{"formula": "amorphous InGaZnO4 (cooled at 270 K/ps)", "case": "O atom (bonded to 2 In and 1 Ga; to 3 In and 1 Ga without the defect; 2.78 Å from the defect) at interstitial H (charge +1; as a hydroxyl; nearest metals Ga at 2.4 Å, Ga at 2.6 Å, In at 2.7 Å, In at 2.8 Å and Ga at 2.9 Å)", "xc": "HSE06 on r2SCAN geometries", "remark": "such values missed their lab check; a learned potential made the glass", "¹⁷O NMR quadrupolar coupling parameter C_Q [MHz]": 3.36}